With HSE06, we obtain for Ni₇PdAl₄ (Pm) a density of states within about 0.4 eV of the Fermi level of 0.370 states/eV per atom.
Calculations on Cd₄Ag₄Bi₃Sb (I4mm) (on the lattice of Mg4Ag4Bi3Sb) with optB86b-vdW yield a density of states within about 0.4 eV of the Fermi level of 0.334 states/eV per atom.
Calculations on La₂FePdGe₄ (Amm2) (spins ferromagnetic) with SOGGA yield a density of states within about 0.4 eV of the Fermi level of 0.738 states/eV per atom, a spin polarisation near the Fermi level of -32.33 % and a largest spin moment on one atom of 1.547 μB.
With PBEsol, we obtain for V₅P₆ (Cmmm) a density of states within about 0.4 eV of the Fermi level of 0.597 states/eV per atom, a spin polarisation near the Fermi level of 3.66 % and a largest spin moment on one atom of 0.845 μB.
Calculations on Ba₄CuAuSi₆ (Fmm2) with LDA yield a density of states within about 0.4 eV of the Fermi level of 0.400 states/eV per atom.
Calculations on dicobalt nitride (Pbcn) with HSE03 yield a density of states within about 0.4 eV of the Fermi level of 0.534 states/eV per atom.
Calculations on Cs₄CrGeBr₁₂ (R3̄m) (+1.5% uniaxial strain along [0001]) with PBEsol yield a density of states within about 0.4 eV of the Fermi level of 0.772 states/eV per atom, a spin polarisation near the Fermi level of 29.77 %, a largest spin moment on one atom of 2.160 μB, an energy relative to the unstrained cell of 0.402 meV/atom and a uniaxial stress, positive in tension of 0.262 GPa.
Calculations on Ti4Ta4TeSe3 (I4mm) (on the lattice of Hf4Ta4TeSe3) with r2SCAN+D3(BJ) yield a density of states within about 0.4 eV of the Fermi level of 0.676 states/eV per atom, a shear modulus (Hill average) of 34.40 GPa, a Young's modulus (Hill average) of 79.47 GPa, an elastic constant C13 of 7.81 GPa, an elastic constant C44 of 20.51 GPa and a transverse speed of sound in a polycrystal of 2.003 km/s.
With r2SCAN+rVV10, we obtain for Hf₃WS₆Se₂ (C2/m) a density of states within about 0.4 eV of the Fermi level of 0.320 states/eV per atom.
Calculations on Co₃AsO₈ (R3̄m) (at 20 GPa) with v2-sregTM yield a density of states within about 0.4 eV of the Fermi level of 0.492 states/eV per atom, a spin polarisation near the Fermi level of -80.69 % and a largest spin moment on one atom of 0.519 μB.
With rev-vdW-DF2, we obtain for ReSn₃S₂Se₆ (P3m1) (remark: doubtful: the average over energy may be far from the value at the Fermi level itself, and can even change the other way) a density of states within about 0.4 eV of the Fermi level of 0.362 states/eV per atom.
With LDA, we obtain for Ba₄IrS₆ (R3̄c) a density of states within about 0.4 eV of the Fermi level of 0.588 states/eV per atom.
Calculations on ZrNb3Se8 (R-3m) (-1.2% biaxial strain in the (0001) plane) with rev-vdW-DF2 yield a density of states within about 0.4 eV of the Fermi level of 0.520 states/eV per atom, an energy relative to the unstrained cell of 3.127 meV/atom and a mean in-plane stress, positive in tension of -1.758 GPa.
Calculations on CrNbN₂ (Cm) with r2SCAN yield a density of states within about 0.4 eV of the Fermi level of 0.125 states/eV per atom and a largest spin moment on one atom of 2.656 μB.
With r2SCAN, we obtain for Pb₆GeSi₅ (P3m1) (on the lattice of Sn6GeSi5) a density of states within about 0.4 eV of the Fermi level of 0.203 states/eV per atom.
With optPBE-vdW, we obtain for Ag₅Co₂S₄Br (Imm2) a density of states within about 0.4 eV of the Fermi level of 0.430 states/eV per atom and a largest spin moment on one atom of 1.479 μB.
With r2SCAN, we obtain for Fe₂Ir₅Si (Pbam) (remark: not the ground state) a density of states within about 0.4 eV of the Fermi level of 0.585 states/eV per atom, a spin polarisation near the Fermi level of 5.33 %, a shear modulus (Hill average) of 104.0 GPa, a Young's modulus (Hill average) of 278.2 GPa, a largest spin moment on one atom of 3.433 μB and a Poisson's ratio (Hill average) of 0.338.
With optPBE-vdW, we obtain for Zn₂SbFe₃O₈ (R3̄m) a density of states within about 0.4 eV of the Fermi level of 0.474 states/eV per atom, a spin polarisation near the Fermi level of -90.17 % and a largest spin moment on one atom of 3.750 μB.
Calculations on BaSrAu₂Sn (C2) (Imm2 order with 100% unlike pairs) with N12 yield a density of states within about 0.4 eV of the Fermi level of 0.405 states/eV per atom.
With SOGGA, we obtain for VMoNi₁₄ (Imm2) a density of states within about 0.4 eV of the Fermi level of 1.526 states/eV per atom.
Calculations on Ti2PtAl3 (P63/mmc) (+3% biaxial strain in the (0001) plane, other dimensions held) with MS-B86bl yield a density of states within about 0.4 eV of the Fermi level of 0.565 states/eV per atom, a spin polarisation near the Fermi level of -13.16 % and a largest spin moment on one atom of 1.004 μB.
With r2SCAN, we obtain for In₃AsSb₂ (P3̄m1) (+0.8% uniaxial strain along [0001]) a density of states within about 0.4 eV of the Fermi level of 0.494 states/eV per atom, an energy relative to the unstrained cell of 0.307 meV/atom and a uniaxial stress, positive in tension of 0.447 GPa.
Calculations on Au₈Zn₂Al (C2/m) with HISS yield a density of states within about 0.4 eV of the Fermi level of 0.223 states/eV per atom.
With HSE06, we obtain for In5AlP3Sb3 (Amm2) (+1.6% uniaxial strain along [010]) a density of states within about 0.4 eV of the Fermi level of 0.297 states/eV per atom, an energy relative to the unstrained cell of 2.190 meV/atom and a uniaxial stress, positive in tension of 1.814 GPa.
With PBEsol, we obtain for CdCr₂Te₄ (Fd3̄m) a density of states within about 0.4 eV of the Fermi level of 0.200 states/eV per atom, a spin polarisation near the Fermi level of 54.55 % and a largest spin moment on one atom of 2.996 μB.
Calculations on CoNiAlSi2 (Cm) with HSE12s yield a density of states within about 0.4 eV of the Fermi level of 0.181 states/eV per atom.
With r2SCAN, we obtain for WFeCo₆ (P4/mmm) (remark: not the ground state) a density of states within about 0.4 eV of the Fermi level of 0.974 states/eV per atom, a spin polarisation near the Fermi level of -46.95 % and a largest spin moment on one atom of 3.209 μB.
Calculations on HfW₂N₃ (P2₁/m) with HSEsol yield a density of states within about 0.4 eV of the Fermi level of 0.198 states/eV per atom.
Calculations on Ni₂Cu₄Al₉ (P3̄m1) (at 15 GPa) with WC yield a density of states within about 0.4 eV of the Fermi level of 0.214 states/eV per atom.
Calculations on Ti₂TaNbCo₂Al₁₀ (I4/mmm) with LDA yield a density of states within about 0.4 eV of the Fermi level of 0.804 states/eV per atom.
With SCAN+rVV10, we obtain for Hf₃TiC₂Te₂ (P3̄m1) a density of states within about 0.4 eV of the Fermi level of 0.257 states/eV per atom.
Calculations on Ba₃Fe₂PbO₉ (P3̄m1) with r2SCAN (remark: not the ground state) yield a density of states within about 0.4 eV of the Fermi level of 0.114 states/eV per atom and a largest spin moment on one atom of 3.377 μB.